{"formula": "HCl-covered Cu2O(111) (7.3 HCl/nm², initially bare)", "case": "1.24 nm² cell", "xc": "r2SCAN+rVV10", "remark": "a rebuilt layer, which a real surface needn't reach", "⟨q_Bader⟩, added H, CN_O = 1 [e]": 0.63, "d_H-O (avg.), added H bound to 1 O [angstrom]": 0.977}
{"formula": "initially clean NbN(100) after adsorption of 2.6 H atoms per nm²", "case": "0.78 nm² cell", "xc": "r2SCAN+rVV10", "⟨q_Bader⟩, added H, CN_Nb = 1 [e]": -0.47, "d_H-Nb (avg.), added H bound to 1 Nb [angstrom]": 1.804}
{"formula": "initially clean Ge(100)-p(2×2) with buckled dimers after adsorption of 1.6 S atoms per nm²", "case": "1.28 nm² cell", "xc": "r2SCAN+rVV10", "remark": "a rebuilt layer, which a real surface needn't reach", "⟨q_Bader⟩, added S, CN_Ge = 3 [e]": -0.80, "d_S-Ge (avg.), added S bound to 3 Ge [angstrom]": 2.445}
{"formula": "half-monolayer (2×1)-O structure on W(110), with O in threefold-coordinated hollows, after adsorbing F at an areal density of 14.2 × 10¹⁴ cm⁻²", "case": "1.13 nm² cell", "xc": "r2SCAN+rVV10", "remark": "a rebuilt layer, which a real surface needn't reach", "⟨q_Bader⟩, added F, CN_W = 1 [e]": -0.59, "d_F-W (avg.), added F bound to 1 W [angstrom]": 1.845}